Computed values

r²SCAN run on Sr4Ga3Si in Pmm2, No. 25 finished: E_form = -0.50 eV/atom
PBEsol run on Ti4IrNiAl6 in Imm2 finished: average DOS within approximately ±0.4 eV of the Fermi level = 0.692 states/eV per atom